Simulation summary

compound; system; method; remark; result
the reaction HfCp2Cl2* → Hf(cyclo[CCHCHCHCH])CpCl2* + H* on Si-terminated HfSi(210) (axes b < c < a); -; r²SCAN+rVV10//rev-vdW-DF2; "this method puts whole depositions too far uphill; an adsorbate's ring lies on the surface, and has nearly left its metal"; reaction energy with each species adsorbed separately 0.01 eV
CH₂NH* → CH₂* + NH* on Al-terminated NiAl(100); -; RPBE//rev-vdW-DF2; not checked against measurements; reaction energy with each species adsorbed separately -0.44 eV
the reaction MoH2Cp2* + H* → MoH2(Cp)* + CpH* on Mo/Si-terminated tetragonal MoSi2(110); -; optB88-vdW//rev-vdW-DF2; this method puts whole depositions too far uphill; reaction energy with each species adsorbed separately -0.53 eV
the reaction CH3CH2I* → C2H5* + I* on Ir(111) precovered with 2.9 PF3 per nm²; 1.03 nm² cell; r²SCAN+rVV10//rev-vdW-DF2; not checked against measurements; reaction energy with each species adsorbed separately -1.39 eV
reaction Ti(N(CH3)2)3(Cp)* + H* → Ti(N(CH3)2)2(Cp)* + HN(CH3)2* on Si-terminated TiSi(210) (axes b < c < a); -; optB88-vdW//rev-vdW-DF2; this method puts whole depositions too far uphill; reaction energy with each species adsorbed separately -1.67 eV
bare alpha-quartz SiO₂ (0001) with bridging-oxygen (siloxane) termination; reaction ZrCp(NMe2)3 → Zr(C5H5)(NMe2)2* + NMe2* (dissociative adsorption), 1.44 nm² cell; r²SCAN+rVV10; "not checked against measurements; another bond may react more easily; may be largely strain"; energy change on forming the product from the separated reactants 2.27 eV
CH₃CH₂OH* → CH₃CH₂O* + H* on Ru(0001) at a MeCp precoverage of 1.9 nm⁻²; 1.59 nm² cell; r²SCAN+rVV10//rev-vdW-DF2; not checked against measurements; reaction energy with each species adsorbed separately -0.86 eV
CH₃O* → HCHO* + H* over the clean Al-terminated D023-ZrAl₃(110) surface; -; RPBE//rev-vdW-DF2; not checked against measurements; reaction energy with each species adsorbed separately 0.85 eV
reaction Al(Me-amd)* → Al* + Me-amd* on Al/Cu-terminated θ-CuAl2(101); Me-amd: N,N'-dimethylacetamidinate; RPBE//rev-vdW-DF2; this method puts whole depositions too far uphill; reaction energy with each species adsorbed separately 0.23 eV
amorphous Ta2O5; reaction Ta-O + HBr → Ta-Br + H-O of one molecule with one Ta-O bond, at one 1.93 Å bond picked as typical, with the attacked Ta bonded to 5 O, and the leaving O to 2 Ta at an angle of 135° to the bond; r²SCAN+rVV10; "this method missed its lab check on reaction energies; a learned potential made the glass; other bonds change too; the search is unsure in glasses with a metal; the molecule falls apart with next to no barrier; the attacked bond doesn't fully break; includes a lasting rearrangement of the glass"; energy change on reaction, starting from the free gas and the gas-free glass (negative when favoured) 1.56 eV
reaction Hf(N(CH3)2)3Cp(NH)* → Hf(N(CH3)2)3(Cp)* + NH* on Hf/N-terminated HfN(100); -; rev-vdW-DF2; this method puts whole depositions too far uphill; reaction energy with each species adsorbed separately 2.07 eV
cyclo[CH(O)CHCHCHCH]* + O* → cyclo[CCHCH(O)CHCH]* + OH* on Rh(100); -; rev-vdW-DF2; not checked against measurements; reaction energy with each species adsorbed separately 0.42 eV